DFT results

Q: What does LDA give for a Ruddlesden-Popper Sr2TiO4 supercell (4 f.u.) containing 1 La on the Sr sublattice and 1 Sc on the Ti sublattice (lowest arrangement found, stress-free, space group P1, the ideal Ruddlesden-Popper cell's axes a ≤ b) (remark: not checked against measurements; includes local shifts around the defects)?
A: The average polar displacement of Ti along a is 0.003 Å, the average Ti polar off-centering along b is 0.012 Å and the site-averaged Ti polar displacement δc is 0.027 Å.

Task: estimate the RPBE ΔSCF on r2SCAN+rVV10 geometries result for a C atom (in C4H4S; bonded to H and C, and to Al and 2 Ru of the surface) of reacted thiophene (rearranged) on bare RuAl(110) surface (coverage 1.00 × 10¹⁴ cm⁻²) (remark: its lab check passed, but had no case like this; other products may be lower).
Answer: carbon 1s electron binding energy below the Fermi level after calibration against a single experimental peak 283.69 eV